Simulation summary

copper aluminum sulfide (CuAlS₂) in No. 166 was studied in PBEsol (remark: doubtful), where its directional harmonic mean hole mass ⟨1/mh*⟩⁻¹ equals 0.701 m₀. In experiments on CuAlS2 (I-42d), the hole mass is 1.1 m_e (single crystal, heavy holes, topmost valence band V1, from exciton translation mass 1.0-1.3, exciton reflectivity analysis).

InGaAlP₃ in No. 8 was studied in PBE+D3, where its directional harmonic mean hole mass ⟨1/mh*⟩⁻¹ equals 0.284 m₀.

ScGe2InTe5 in P3m1 (+1% biaxial strain in the (0001) plane, other dimensions held) was studied in rVV10, where its average nearest-neighbor distance ⟨dNN⟩ equals 2.963 angstrom, its minimum first-shell distance around Ge equals 2.983 angstrom and its maximum first-shell bond length around germanium equals 3.154 angstrom.

Y₂ZnO₄ in No. 160 was studied in MACE-MPA-0 (machine-learned potential), where its bulk modulus equals 122 GPa.

Within LDA, CaMnF₂I₂ in No. 166 (remark: doubtful: it includes the strain energy of another functional's geometry) is found to have a ΔEf of -1.63 eV/atom.

Within PBE, L10 ZnPt (same cell size and shape as FePt) is found to have a calculated E_gap of 0.00 eV.

manganese phosphorus trisulfide (MnPS₃) in No. 12 was studied in r2SCAN, where its calculated E_gap equals 2.12 eV. When it is measured, the band gap is 3.0 eV (monoclinic).

Re₂FeCu in No. 25 (-3.6% strain applied along the [001] axis) was studied in MACE-MPA-0 (machine-learned potential), where its volume equals 13.3 Å^3/atom.

B2 cobalt aluminide in No. 221 was studied in PBE (remark: without LO-TO splitting), where its top zone-centre optical mode equals 327 cm^-1.

Within EAM (force field), TaMo2 in Fmmm (+1.5% biaxial strain in the (001) plane) is found to have a volume of 16.5 Å^3/atom.

Within PBE, a nanosheet of HfSSe is found to have an electron affinity of 4.94 eV.

ordered InTe₀.₅Se₀.₅ in No. 160 was studied in HSE06@PBE (remark: doubtful: the gap is so narrow that the bands may be crossed or inverted), where its calculated minimum direct band gap equals 0.165 eV.

Ba₃WS₆ in No. 225 (at p = 4.5 GPa) was studied in PBE, where its volume equals 27.3 Å^3/atom.

Within PET-OMAD-S (machine-learned potential), Cu6SnSb in Pmm2 is found to have a bulk modulus of 108 GPa.

Within PET-OMat-S (machine-learned potential), Mg₂TlAl in No. 216 is found to have a volume of 22.7 Å^3/atom.

Within PET-OMat-S (machine-learned potential), La₂ScFeO₆ in No. 6 is found to have a Hill shear modulus of 38.65 GPa, a Young's modulus (Voigt–Reuss–Hill average) of 101.1 GPa, a Poisson's ratio from the Hill-averaged bulk and shear moduli of 0.308, a polycrystalline longitudinal sound velocity of 5.289 km/s, a transverse wave speed cT in a polycrystalline solid of 2.786 km/s and a θD^el of 369.4 K.

ordered W₀.₅Mo₀.₅O₃ in No. 51 (Pmma ordering, 67% unlike pairs) was studied in HSE06@PBE, where its calculated E_gap equals 1.84 eV.

BaLaVO₄ in No. 107 was studied in PBE+U, where its maximum site-projected spin moment equals 1.830 μ_B.

Within PBE+U, EuNi₃In₆ in No. 59 is found to have a ΔEf of -0.26 eV/atom.

Within r2SCAN+rVV10, SnBiSbTe₄ in No. 160 is found to have a ΔEf of -0.07 eV/atom.

CoFe in No. 221 (+2% strain applied along the [111] axis) was studied in LDA, where its density of states within about 0.2 eV of the Fermi energy equals 0.838 states/eV per atom, its spin polarisation near the Fermi level equals -67.82 %, its maximum site-projected spin moment equals 2.578 μ_B, its strain energy Es equals 4.418 meV atom⁻¹ and its tension-positive uniaxial stress equals 7.112 GPa. In the lab, unstrained CoFe (Pm-3m) shows an ordered moment of 2.9 μB (for Fe, ordered alloy, neutron diffraction and magnetometer).

As₂SeTe₂ in No. 166 was studied in PBE+D3, where its calculated E_gap equals 0.24 eV. As measured, As2SeTe2 (amorphous) has an optical gap of 1.2 eV (absorption gap extrapolated to 0 K).

Ca3SeTe2 in P-6m2 was studied in PBEsol, where its C13 equals 24.11 GPa, its C33 equals 92.54 GPa, its C44 equals 25.15 GPa, its Poisson's ratio from the Hill-averaged bulk and shear moduli equals 0.256, its polycrystalline longitudinal sound velocity equals 4.226 km/s and its transverse wave speed cT in a polycrystalline solid equals 2.419 km/s.

Within PBE, CdMnO₂ in No. 160 (remark: not the ground state) is found to have a density of states within about 0.2 eV of the Fermi energy of 0.162 states/eV per atom, a mean Fermi velocity ⟨vF⟩ of 2.481 10⁵ m/s, a spin polarisation near the Fermi level of 66.28 % and a maximum site-projected spin moment of 4.300 μ_B.

CuGeAs in F-43m was studied in LDA, where its crystallographic density Dx equals 6.957 g/cc, its average nearest-neighbor distance ⟨dNN⟩ equals 2.539 angstrom, its a-axis length equals 5.863 angstrom and its average distance from the Cu site to its 8 nearest neighbors equals 2.539 angstrom.

Within PBE, PtAu2 in I4/mmm is found to have a bulk resistivity × MFP, basal plane of 8.129 10⁻¹⁶ Ω m² and a ρλ along the c-axis of 11.44 10⁻¹⁶ Ω m².

Nb₃MoS₅Se₃ in No. 6 was studied in PBE+D3(BJ), where its average distance from the Nb site to its 6 nearest neighbors equals 2.493 angstrom.

Within PBE, ZnY₆SiN₈ in No. 6 (remark: doubtful) is found to have a directional harmonic mean hole mass ⟨1/mh*⟩⁻¹ of 0.630 m₀.

Within PBE+U, CsNiSnO₄ in No. 4 is found to have a volume of 20.1 Å^3/atom.

Y3AlN4 in P-43m was studied in PBEsol, where its lowest q = 0 optical phonon frequency ν_opt (minus sign if imaginary) equals 147.0 cm^-1 and its birefringence (ne − no) equals 0.000.

Within LDA, ScGe2SbSe5 in P3m1 (-2.25% biaxial strain in the (0001) plane, other dimensions held) (remark: doubtful: the gap is so narrow that the bands may be inverted) is found to have an average electron effective mass of 0.55 m₀.

Within SevenNet-l3i5 (machine-learned potential), Ca₃Ag₂ in No. 127 is found to have a lowest q = 0 optical phonon frequency ν_opt (minus sign if imaginary) of 57.84 cm^-1.